Calculated properties

Ca3SnSe4 (space group Cmmm) by r2SCAN+rVV10 shifted to the HSE06 gap → refractive index along the a axis at 589 nm 2.90, real part of the refractive index for E ∥ b at 589 nm 2.85, refractive index for 589 nm light polarised parallel to the c-axis 2.90
K₂TiHF₇ (space group P2₁/m, No. 11) by r2SCAN shifted to the HSE06 gap → refractive index for 589 nm light polarised parallel to the c-axis 1.46, real part of the refractive index for E ∥ b at 589 nm 1.47, refractive index n at 589 nm for polarisation normal to (100) 1.49
Ho₂Zn(SO₄)₂(TeO₃)₂ (space group P1̄, No. 2) by r2SCAN shifted to the HSE06 gap → refractive index at 30° from [001] at a wavelength of 589 nm 1.79, refractive index at 589 nm for light polarized at 53° to b 1.85, index of refraction at 589 nm along a principal axis tilted 19° from a 1.88
C₄H₈CdF₄MoN₂O₄ (space group P3₂21, No. 154) by r2SCAN+rVV10 shifted to the HSE06 gap → ordinary-ray index of refraction at a wavelength of 589 nm 1.75, refractive index for 589 nm light polarised parallel to the c-axis 1.71
NaBa₃NbS₆ (space group R3̄c, No. 167) by r2SCAN+rVV10 shifted to the HSE06 gap → ordinary-ray index of refraction at a wavelength of 589 nm 3.44, refractive index for 589 nm light polarised parallel to the c-axis 3.31
Rb₂HgPb (space group Cmcm, No. 63) by r2SCAN shifted to the HSE06 gap+SOC → refractive index along the a axis at 589 nm 2.07, real part of the refractive index for E ∥ b at 589 nm 3.64, refractive index for 589 nm light polarised parallel to the c-axis 3.20
TlBeCl3 (space group C2/m) by r2SCAN shifted to the HSE06 gap+SOC → index of refraction at 589 nm along a principal axis tilted 32° from a 1.93, refractive index at 34° from [001] at a wavelength of 589 nm 1.95, real part of the refractive index for E ∥ b at 589 nm 1.96
Ba₂CaReO₆ (space group P1̄, No. 2) by r2SCAN shifted to the HSE06 gap → index of refraction at 589 nm along a principal axis tilted 29° from a 0.06, refractive index at 589 nm for light polarized at 58° to b 0.08, refractive index at 589 nm for light polarized nearly perpendicular to the ab plane 0.13
Ba₃Cr₂ZrO₉ (space group C2, No. 5) by r2SCAN+U shifted to the HSE06 gap → refractive index at 37° from [001] at a wavelength of 589 nm 2.43, real part of the refractive index for E ∥ b at 589 nm 2.44, index of refraction at 589 nm along a principal axis tilted 38° from a 2.88
Mg₂CdPuO₆ (space group R3, No. 146) by r2SCAN shifted to the HSE06 gap → ordinary-ray index of refraction at a wavelength of 589 nm 2.22, refractive index for 589 nm light polarised parallel to the c-axis 2.17
MgSO₄·H₂O (space group C2/c, No. 15) by r2SCAN shifted to the HSE06 gap → refractive index at 43° from [001] at a wavelength of 589 nm 1.54, real part of the refractive index for E ∥ b at 589 nm 1.55, index of refraction at 589 nm along a principal axis tilted 17° from a 1.60 [experiment: refractive index 1.523 (monoclinic, single value listed)]
YInTe₂ (space group Pmmn, No. 59) by r2SCAN+rVV10 shifted to the HSE06 gap → refractive index along the a axis at 589 nm 4.36, real part of the refractive index for E ∥ b at 589 nm 5.08, refractive index for 589 nm light polarised parallel to the c-axis 4.43
Ga₄Te₃ (space group Pnnm, No. 58) by r2SCAN+rVV10 shifted to the HSE06 gap → refractive index along the a axis at 589 nm 4.99, real part of the refractive index for E ∥ b at 589 nm 4.71, refractive index for 589 nm light polarised parallel to the c-axis 5.23
Na₃ThTi₂Te₆ (space group C2/m, No. 12) by r2SCAN+rVV10 shifted to the HSE06 gap → refractive index at 589 nm for light polarized nearly perpendicular to the ab plane 2.85, index of refraction at 589 nm along a principal axis tilted 31° from a 2.97, refractive index at 589 nm for light polarized at 31° to b 3.32
K₇BaY₂B₁₅O₃₀ (space group R32, No. 155) by r2SCAN shifted to the HSE06 gap → ordinary-ray index of refraction at a wavelength of 589 nm 1.55, refractive index for 589 nm light polarised parallel to the c-axis 1.56
NpSCl (space group Pmmn, No. 59) by r2SCAN+rVV10 shifted to the HSE06 gap → refractive index along the a axis at 589 nm 2.40, real part of the refractive index for E ∥ b at 589 nm 2.38, refractive index for 589 nm light polarised parallel to the c-axis 2.28
Eu2(CN2)Br2 (space group C2/m) by r2SCAN shifted to the HSE06 gap → refractive index at 21° from [001] at a wavelength of 589 nm 1.91, real part of the refractive index for E ∥ b at 589 nm 1.93, index of refraction at 589 nm along a principal axis tilted 14° from a 2.13
BaSrNI (space group R3̄m, No. 166) by r2SCAN+rVV10 shifted to the HSE06 gap → ordinary-ray index of refraction at a wavelength of 589 nm 2.43, refractive index for 589 nm light polarised parallel to the c-axis 2.46
CsLuCdTe₃ (space group Cmcm, No. 63) by r2SCAN+rVV10 shifted to the HSE06 gap → refractive index along the a axis at 589 nm 2.85, real part of the refractive index for E ∥ b at 589 nm 2.61, refractive index for 589 nm light polarised parallel to the c-axis 2.87
NaAg4F7 (space group P1) by r2SCAN shifted to the HSE06 gap → refractive index at 32° from [001] at a wavelength of 589 nm 2.82, refractive index at 589 nm for light polarized at 48° to b 1.86, index of refraction at 589 nm along a principal axis tilted 37° from a 3.52
C₁₆H₃₀CrO₄P₂ (space group P1̄, No. 2) by r2SCAN+rVV10 shifted to the HSE06 gap → index of refraction at 589 nm along a principal axis tilted 46° from a 1.71, refractive index at 589 nm for light polarized at 6° to b 1.87, index of refraction at 589 nm along a principal axis tilted 44° from a 1.89
IrBrF₂ (space group C2/m, No. 12) by r2SCAN+rVV10 shifted to the HSE06 gap → refractive index at 30° from [001] at a wavelength of 589 nm 1.86, index of refraction at 589 nm along a principal axis tilted 39° from a 2.15, real part of the refractive index for E ∥ b at 589 nm 2.32
BaCd₃Br₈ (space group R3̄m, No. 166) by r2SCAN+rVV10 shifted to the HSE06 gap → ordinary-ray index of refraction at a wavelength of 589 nm 1.99, refractive index for 589 nm light polarised parallel to the c-axis 1.96
Cs₂SrMnBr₆ (space group P3̄m1, No. 164) by r2SCAN+U+rVV10 shifted to the HSE06 gap → ordinary-ray index of refraction at a wavelength of 589 nm 1.78, refractive index for 589 nm light polarised parallel to the c-axis 1.80
Rb₄La₃YS₈ (space group R3̄m, No. 166) by r2SCAN+rVV10 shifted to the HSE06 gap → ordinary-ray index of refraction at a wavelength of 589 nm 2.27, refractive index for 589 nm light polarised parallel to the c-axis 2.15
CaCrO(AsO₄) (space group P2₁2₁2₁, No. 19) by r2SCAN+U shifted to the HSE06 gap → refractive index along the a axis at 589 nm 1.97, real part of the refractive index for E ∥ b at 589 nm 1.85, refractive index for 589 nm light polarised parallel to the c-axis 1.90
RbAmPS₄ (space group P2₁/m, No. 11) by r2SCAN+rVV10 shifted to the HSE06 gap → refractive index at 31° from [001] at a wavelength of 589 nm 2.39, real part of the refractive index for E ∥ b at 589 nm 2.62, index of refraction at 589 nm along a principal axis tilted 11° from a 2.82
Ra₂Mg(BO₃)₂ (space group R3̄m, No. 166) by r2SCAN shifted to the HSE06 gap → ordinary-ray index of refraction at a wavelength of 589 nm 1.84, refractive index for 589 nm light polarised parallel to the c-axis 1.77
AcP2O6Cl (space group C2/c) by r2SCAN shifted to the HSE06 gap → index of refraction at 589 nm along a principal axis tilted 12° from a 1.73, real part of the refractive index for E ∥ b at 589 nm 1.74, refractive index at 10° from [001] at a wavelength of 589 nm 1.76
Ba(BrO3)2 (space group Fdd2) by r2SCAN shifted to the HSE06 gap → refractive index along the a axis at 589 nm 1.79, real part of the refractive index for E ∥ b at 589 nm 1.80, refractive index for 589 nm light polarised parallel to the c-axis 1.70
K₅USe₅ (space group C2/m, No. 12) by r2SCAN+rVV10 shifted to the HSE06 gap → refractive index at 24° from [001] at a wavelength of 589 nm 2.45, index of refraction at 589 nm along a principal axis tilted 43° from a 2.47, real part of the refractive index for E ∥ b at 589 nm 2.94
NaLiGeSe₃ (space group Cmcm, No. 63) by r2SCAN+rVV10 shifted to the HSE06 gap → refractive index along the a axis at 589 nm 2.31, real part of the refractive index for E ∥ b at 589 nm 2.75, refractive index for 589 nm light polarised parallel to the c-axis 2.62